First-principles data

According to transition-state theory on PBEsol, an isolated W atom adsorbed on Ru(0001) covered by two pseudomorphic Pd overlayers (remark: not checked against measurements; the added element's arrangement is assumed; the prefactor is assumed, and may be tenfold off) has a k_ex per path, adatom ↔ surface atom (T = 25 °C) of 0.16 s⁻¹, a k_ex per path, adatom ↔ surface atom (T = 100 °C) of 110 s⁻¹, a k_ex per path, adatom ↔ surface atom (T = 250 °C) of 200000 s⁻¹ and a k_ex per path, adatom ↔ surface atom (T = 400 °C) of 1.3e+07 s⁻¹.
According to r²SCAN, an In atom (with a share of the trapped electrons; neighbours O at 2.12, 2.23, 2.36 and 2.37 Å; nearest metal Zn at 2.66 Å; 3.88 Å from the defect) at an O vacancy with one H 6.0 Å away (charge -1; as H on metal; the missing O was bonded to 1 In and 2 Ga; the metals nearest to the vacant site are In at 2.0 Å, Zn at 2.3 Å, Ga at 2.5 Å, Ga at 3.0 Å and In at 3.1 Å) in amorphous indium gallium zinc oxide with an atomic ratio of In:Ga:Zn = 2:3:1 (remark: not checked against measurements; a learned potential made the glass; it may ionize in a larger cell; metals trap two of the electrons, and in HSE06 such forms are almost never as stable as charge +1; without the cell's charged background, about 0.2 eV higher per unit of positive charge; with the core hole its sign may differ) has a ΔE_B(In 1s, initial state) with respect to the pristine-film In average of 0.25 eV and an initial-state chemical shift of the In 1s XPS binding energy from the same atom's defect-free value of 0.72 eV.
At the r²SCAN level, the (010) surface of HfO2 [Pca21] (polar orthorhombic structure, axes b < c < a, 20.1 Å slab, with a stepped cut in a cell of 5.24 × 10.10 Å, for the Hf atom 1.00 Å below the outermost atom) shows a q_Bader of 2.58 e and a shortest hafnium-oxygen distance of 1.932 angstrom.
At the HSE level, the C(La) defect in cubic La₂O₃ (Wyckoff 24d, CN = 6 (O), d_avg = 2.45 Å) (remark: a lower state may be missing; this method missed its lab check) shows a max. stable charge state q of 1 e and a lowest stable charge state of -1 e.
According to r²SCAN, S trapped at a vacancy of Mo in Mo3Si [Pm-3n] (S next to 6 Mo and 3 Si) has a smallest ħω of the three localized S modes in a rigid host lattice of 17 meV, a second-lowest of the three local vibrational mode energies of S (host atoms fixed) of 38 meV and a ħω_max of the three S modes (fixed host) of 45 meV.
According to HISS, a regular Ge-Ge bond near the nitrided GeO₂/Ge(001) interface (1.1 Å into the Ge from interface 2, total charge 0, reaction: among the atoms of Ge-Ge + NH3, a step that breaks Ge-N, Ge-Ge and N-H and forms Ge-H, Ge-H, Ge-O and Ge-N) (remark: one path at one site in one model; a more direct path may be much lower; an end point may not be fully relaxed; more than one step, with one saddle converged; the path dips below its start; not checked against measurements) has a forward barrier height of 2.07 eV.
According to r²SCAN+rVV10, InMe3 adsorbed on fluorinated rutile GeO2(110), with 5.6 terminal F and 5.6 bridging F per nm² (coverage 0.93 per nm², intact) (remark: partly dissociated, with a bond stretched by over 18%; the gap nearly closes, so it's sensitive to the cell and method; at best metastable, as a reacted form is lower in r2SCAN+rVV10) has a ΔE_c,nl on adsorption (nonlocal dispersion term) of -0.36 eV.
At the r²SCAN on HSE06 geometries level, Al on Si's site in ZrSiO4 [I41/amd] (charge +1, spin 1, about C2 symmetry, nucleus: Zr with 8 O at 2.06 to 2.30 Å, 2.22 Å from the atom with the most spin, mean of 2 alike) (remark: a lower, rearranged state exists; the isotropic part lacks core polarization; in a test radical the isotropic part was over 25% off the all-electron value) shows a b(⁹¹Zr) (axial hf coupling, A∥ = a + 2b) of 0.22 MHz.
According to PW6B95-D3(BJ)//ωB97X-D3(BJ), PtF₆ + CH₃SH → Pt(CH₃S)F₅ + HF (gas-phase protonolysis) (remark: the same calculation in ωB97M-V missed its lab check on activation energies; one step's saddle wasn't found in DFT; strong spin-orbit coupling is left out) has a TS enthalpy at 298 K vs. separated reactants (triplet path, step 2 of 2) of -190.8 kJ/mol.
At the r²SCAN+rVV10 level, the band of the rock of CH3 bonded to Si (the highest in wavenumber of 3 such; 3 modes per cell) at the reacting site before the step O-SiMe3* + InMe3 → O-InMe2* + SiMe4 (earlier: SiMe3(NMe2) binds at O-H and loses NMe2 as HNMe2) on Q³ α-cristobalite SiO₂(101) surface (4.9 SiOH nm⁻²) (lateral cell size 1.6 nm²) (remark: such values missed their lab check in r2SCAN+rVV10) shows an intensity-weighted mean harmonic frequency of 857 1/cm and a harmonic frequency ω of the deuterated analog (D for H) of 751 1/cm.
According to PBEsol on r²SCAN+rVV10 geometries, a free-standing rutile (P42/mnm) TiO₂(110) slab with 4 cation layers (2×1 surface cell, 1 × (3 oxygen atoms replaced by 2 nitrogen atoms) on each face per 38 Å² cell) (remark: not checked against measurements; these methods wrongly put other TiO2 phases below rutile) has an energy relative to the bulk rutile (P42/mnm) phase and free NH₃ and H₂O at 0 K of 708.7 meV per cation.
According to HSE06 ΔSCF on r²SCAN geometries, an O atom (of a hydroxyl; neighbours Zn at 2.06 Å (which has 4 O), In at 2.28 Å (5 O), In at 2.38 Å (5 O); H at 0.981 Å; 0.98 Å from the defect) at interstitial H (charge +1; as a hydroxyl; nearest metals Zn at 2.4 Å, In at 2.7 Å, In at 2.7 Å, Zn at 2.9 Å and Zn at 3.0 Å) in amorphous indium gallium zinc oxide with an atomic ratio of In:Ga:Zn = 2:1:3 (remark: a learned potential made the glass; without the cell's charged background, about 0.2 eV higher per unit of positive charge) has an O 1s chemical shift in binding energy, referenced to the average of all O sites in the defect-free film of 1.53 eV.
According to HSE06 on r²SCAN+rVV10 geometries, HfO₂ (polar orthorhombic Pca2₁) doped with Gd on 6.25% of the cation sublattice and charge-balanced by vacancies on 1.56% of O sites ((001) film, 0% biaxial strain, Hf₃₀Gd₂O₆₃ SQS cell, homogeneous polarization switching via the tetragonal phase) (remark: not checked against measurements) has a ferroelectric switching energy barrier of 69.1 meV per formula unit.
At the DD-PBE0 on HSE06 geometries level, the (Crᵢ + Au(Si)) complex in c-Si (charge +1, spin 1, about C3v symmetry, nucleus: Si with 3 Si at 2.35 to 2.40 Å, 1 Au at 2.49 Å and 1 Cr at 2.72 Å, 2.72 Å from the atom with the most spin, mean of 3 alike) (remark: may be spin-contaminated; the isotropic part lacks core polarization) shows an isotropic hyperfine constant a(²⁹Si) of 44.7 MHz and a ²⁹Si anisotropic HFCC A_aniso (A∥ = A_iso + 2A_aniso) of 9.59 MHz.
At the HISS level, a Ga dangling bond (backed by two As and one O) near the interface of Al2O3 on cation-terminated In0.5Ga0.5As(001) (0.5 Å into the In0.5Ga0.5As from interface 1, the upper cation-terminated (001) face of In0.5Ga0.5As against Al2O3, total charge 0, reaction: Ga-H → bare Ga + H on a nearby anion) (remark: one path at one site in one model; not checked against measurements) shows a forward barrier height of 1.39 eV, an activation energy for the reverse reaction, E_a,r of 0.43 eV and a reaction energy of 0.95 eV.
According to harmonic transition-state theory on r²SCAN+rVV10//rev-vdW-DF2, the reaction NiO(iPr-dad)* → Ni(iPr-dad)* + O* on Ni(111) (iPr-dad: 1,4-diisopropyl-1,4-diazabutadiene) (remark: the same calculation in rev-vdW-DF2 missed its lab check on barriers; its magnetic state may differ from rev-vdW-DF2's; the saddle has no imaginary mode on a rigid slab) has a base-10 logarithm of the forward reaction rate constant in s⁻¹ at 200 °C of 8.8, a base-10 logarithm of the forward reaction rate constant in s⁻¹ at 300 °C of 9.6 and a base-10 logarithm of the forward reaction rate constant in s⁻¹ at 400 °C of 10.2.